Within vdW-DF2, a germanium-for-arsenic substitution (GeAs) in trigonal CaCu<sub>2</sub>As<sub>2</sub> (No. 164) (1 of 18 replaced) (remark: doubtful: it includes the strain energy of another functional's geometry) is found to have a substitution energy of 0.53 eV.

Within r2SCAN, Cl substituting for N in Sc4NS (C2/m) (1 in 6) is found to have a substitution energy of 1.64 eV.

Within r2SCAN, a manganese-for-titanium substitution (MnTi) in cubic Ti<sub>3</sub>Zn<sub>3</sub>N (No. 227) (1 of 12 replaced) is found to have a substitution energy of 1.20 eV.

A gallium-for-germanium substitution (GaGe) (next to 2 Ni and 1 Pt) in monoclinic Zr<sub>2</sub>PtNiGe<sub>4</sub> (No. 6) (1 of 16 replaced) was studied in r2SCAN (remark: doubtful: it includes the strain energy of another functional's geometry), where its substitution energy equals -0.25 eV.

An indium-for-silicon substitution (InSi) in SrSi2-type BaSi<sub>2</sub> (1 of 16 replaced) was studied in PBEsol (remark: doubtful), where its substitution energy equals 0.27 eV.

An iron-for-gallium substitution (FeGa) in rhombohedral In<sub>3</sub>GaAs<sub>3</sub>Sb (No. 160) (1 of 4 replaced) was studied in r2SCAN+rVV10, where its substitution energy equals 1.73 eV.

A bismuth-for-tin substitution (BiSn) in wurtzite-stannite Ag<sub>2</sub>HgSnS<sub>4</sub> (1 of 4 replaced) was studied in r2SCAN, where its substitution energy equals 1.50 eV.

A gold-for-lead substitution (AuPb) (site 1 of 2) in monoclinic MgPb<sub>4</sub>S<sub>5</sub> (No. 12) (1 of 12 replaced) was studied in r2SCAN+rVV10 (remark: doubtful), where its substitution energy equals 2.14 eV.

A vanadium-for-zirconium substitution (12-fold site) in tetragonal Zr<sub>5</sub>Te<sub>4</sub> (No. 87) (1 of 15 replaced) was studied in PET-OMAD-S (machine-learned potential), where its substitution energy equals 1.27 eV.

Within r2SCAN, a germanium-for-silicon substitution (GeSi) in monoclinic Lu<sub>2</sub>SiO<sub>5</sub> (No. 14) (1 of 4 replaced) is found to have a substitution energy of 3.74 eV.

A copper-for-nickel substitution (CuNi) in tetragonal Sc<sub>3</sub>NiAu<sub>2</sub> (No. 123) (1 of 4 replaced) was studied in r2SCAN, where its substitution energy equals 0.37 eV.

A bromine-for-chlorine substitution (BrCl) in rhombohedral Rb<sub>2</sub>AuCl (No. 166) (1 of 7 replaced) was studied in PET-OMat-S (machine-learned potential), where its substitution energy equals 0.43 eV.

Within PBEsol, a ruthenium-for-titanium substitution (RuTi) (next to 4 C and 2 N) in tetragonal HfTi<sub>3</sub>C<sub>2</sub>N<sub>2</sub> (No. 123) (1 of 12 replaced) is found to have a substitution energy of 3.96 eV.

An yttrium-for-strontium substitution (YSr) in tetragonal BaSr<sub>2</sub>Ca<sub>3</sub> (No. 123) (1 of 8 replaced) was studied in r2SCAN, where its substitution energy equals 0.52 eV.

An iron-for-nickel substitution (FeNi) (next to 2 Cr, 8 Ni and 2 Sb) in tetragonal CrNi<sub>6</sub>Sb (No. 123) (1 of 24 replaced) was studied in r2SCAN, where its substitution energy equals 0.50 eV.

A tin-for-indium substitution (SnIn) (11-fold site) in tetragonal CaPdIn<sub>5</sub> (No. 123) (1 of 20 replaced) was studied in r2SCAN, where its substitution energy equals 0.30 eV.